First-principles data

As in Si(001) at +3% strain under Al at Δμ = −0.9 eV / our DFT code (r2SCAN) / surface energy: 1.41 J/m² / clearing potential: -0.350 eV / distance to a phase boundary: 0.55 eV / segregation energy: -1.44 eV
TlAlCr2O8 (thallium aluminum chromium oxide) [C2/m, monoclinic] / DFT-r2SCAN / energy of formation: -2.05 eV per atom
2H-WS2 [P63/mmc], (0001) surface / r2SCAN+rVV10 / surface energy: 0.19 J/m²
Sr2InN (strontium indium nitride) [Cmcm, orthorhombic] / r2SCAN+rVV10 / net moment: 0.00 μB per atom
Zn impurity in Al24Ga12N36 / VASP (PBE+U) / level above the valence edge: 0.8094 eV / log10 of the hole capture coefficient: -5.30 cm³/s / DLTS peak temperature: 338 K / radiative electron capture coefficient: 0.912 10⁻¹³ cm³/s
CsAlS2 (cesium aluminum sulfide) [C2/c, monoclinic] / DFT-r2SCAN / net moment: 0.00 μB per atom
CuI with 10^15 lithium dopant atoms per cubic centimetre, synthesized at 250 °C with the anion share set to 1 / VASP (PBEsol with hybrid band edges) / log10 of the holes per cm³: 19.19 / log10 of the compensating charge per cm³: 16.81
magnesium thioaluminate (MgAl2S4) [I-4, tetragonal], gap: HSE06, wavelength: 589, thickness: 500 / r2SCAN with independent particles and HSE06's gap, where absorption reaches 1 per μm (remark: by direct transitions alone, 0.52 eV above the indirect gap) / photon energy at which absorption reaches 1 per μm: 4.97 eV
intermetallic CsAu5Sn4 [P-3m1, trigonal] / DFT-PBE / density: 9.62 g/cm³ / energy above competing phases: 63 meV/atom / cohesive energy: 3.04 eV/atom / states at Fermi level: 0.33 per eV per atom
4H-SiC, doped with 10^19.6 cm⁻³ Al and 10^19.8 cm⁻³ Ge, grown at 1750 °C with anion share 1 / HSE06 defect energies in mass action (remark: in holes, at the solubility limit) / log10 of the doping limit per cm³: 18.57
sample of SnSe grown at 300 °C (anion share 1) with 10^18.5 K and 10^19.4 Pb dopant atoms per cubic centimeter / VASP (PBEsol with hybrid band edges) / log10 of the holes per cm³: 18.51 / acceptor level: 0.00335 eV / supersaturation: 0.0209 eV
complex of 3-fold coordinated O with neighboring Sn and Nb in HfO2 for Δμ(O) = −3 eV / VASP (PBEsol, Makov-Payne) / depth of the first electron: 1.10 eV / relaxation energy of the first electron: 0.662 eV / correlation energy U: 0.292 eV / binding energy: -0.00111 eV
SnTe3O8 [Ia-3] / DFT-HSE06 / calculated least direct gap: 4.65 eV
MnBrCl [P2/m, monoclinic] / r2SCAN+rVV10 / density: 3.83 g/cm³ / energy above competing phases: 4 meV/atom / cohesive energy: 3.52 eV/atom
Ir3Ge7 (iridium germanide) [Im-3m, cubic], (211) facet, same facet, different termination / DFT-r2SCAN / surface energy: 1.06 J/m²
intermetallic SrCaSn [Pnma, orthorhombic] / DFT-HSE06 / calculated band gap: 0.67 eV
Er2CuP2 [P63/mmc], (0001) surface / PET-MAD / transition-state energy for splitting NH3 by a learned potential, which relaxed the structures: -0.44 eV / adsorption energy of whole NH3 by a learned potential, which relaxed the structures: -0.94 eV / energy of NH3's fragments side by side by a learned potential, which relaxed the structures: -3.09 eV
wurtzite boron monophosphide (11-20) [P6_3mc, hexagonal] / DFT-r2SCAN / surface energy: 1.73 J/m²
KIr2B2 (potassium iridium boride) [I4/mmm, tetragonal] / DFT-r2SCAN / net moment: 0.00 μB per atom
H2N–Si–O–Si–H surface dimer / Quantum ESPRESSO (PBE, equivalent core) / O 1s shift: -0.67 eV / Si 2p shift of the left atom: 1.57 eV / Si 2p shift of the right atom: 1.29 eV
Se–Ga defect in Si (thickness 15 µm, doping 1e14 cm⁻³) / VASP (PBE, full mesh) / last level's depth under the conduction edge: 0.363 eV / log10 of the dark current: -17.6 A/cm²
L10 PtZn, neutral Zn monovacancy (V_Zn) / DFT-r2SCAN / change of the net moment by a vacancy: 0.00 μB
NaAg3S2 (sodium silver sulfide) [Fd-3m, cubic] / DFT-r2SCAN / density: 5.71 g/cm³ / energy above competing phases: -4 meV/atom / cohesive energy: 3.06 eV/atom
Cs2Ru3Rh3As5 (cesium ruthenium rhodium arsenide) [Imm2, orthorhombic] / r2SCAN+rVV10 / density: 7.39 g/cm³ / energy above competing phases: 89 meV/atom / cohesive energy: 4.69 eV/atom / states at Fermi level: 0.46 per eV per atom